According to r²SCAN, trigonal As2MgPbZn in P3m1 has a formation enthalpy of -0.4 eV/atom.
According to r²SCAN+rVV10, monoclinic K3Pu2S6Zr in C2/m has a Bader volume averaged over K sites of 20.6 Å³, a Bader volume averaged over Pu sites of 21.0 Å³, a Bader volume averaged over Zr sites of 13.5 Å³ and a Bader volume averaged over S sites of 31.1 Å³.
At the r²SCAN level, tetragonal Nb14TiV in P4/mmm shows an elastic stiffness C11 of 243 GPa, an elastic stiffness C12 of 130 GPa, an elastic stiffness C13 of 125 GPa, an elastic stiffness C33 of 245 GPa, an elastic stiffness C44 of 21.9 GPa and an elastic stiffness C66 of 27.6 GPa.
According to r²SCAN, α-cerium dicarbide has a CIELAB lightness of 76, a color coordinate a* of 10, a b* coordinate in CIELAB colour space of 1 and a C* of 10.
According to r²SCAN+U+rVV10, MnPaI6 in C2/m has a total magnetic moment per atom of 0.8 μB per atom.
According to r²SCAN, orthorhombic PdPt4W in Pmmm has a bulk modulus B of 268 GPa.
According to r²SCAN, Y3Ir2Sn4 in C2/m has an elastic stiffness C46 of 3.2 GPa.
At the r²SCAN+rVV10 level, Ba8Rh2Au in C2/m shows a number of electrons in occupied 5p states per Ba atom of 6.0, an EF-referenced center of mass of the occupied Ba 5p partial DOS of -14.20 eV, a number of electrons in occupied 4d states per Rh atom of 9.1, an EF-referenced center of mass of the occupied Rh 4d partial DOS of -1.87 eV, a number of electrons in occupied 5d states per Au atom of 9.8 and an EF-referenced center of mass of the occupied Au 5d partial DOS of -4.72 eV.
According to r²SCAN+U, monoclinic FeMn3O16P4 in Cm has a conduction-band effective mass of 2.80 m_0.
At the r²SCAN+U shifted to the HSE06 gap level, rhombohedral manganese hexafluorozirconate in R-3 shows an E_onset (direct absorption, α = 1/μm) of 5.96 eV, a computed energy difference ΔE (absorption onset minus band gap) of 0.01 eV, an E_onset (direct absorption, α = 10/μm) of 6.02 eV, a linear absorption coefficient (direct transitions, 589 nm) of 0.00 per μm and an ideal PCE at 0.5 μm absorber thickness (direct transitions only) of 0.0 %.
At the r²SCAN+rVV10 level, tetragonal Na4NpSe5 in I4/m shows a size of the spin moment per neptunium atom with spin-orbit interaction included of 1.84 μ_B.
According to r²SCAN, cubic Cu3Sn in Pm-3m has a spectral position of the reflectivity minimum of 410 nm and a R_min at the reflectivity dip of 45 %.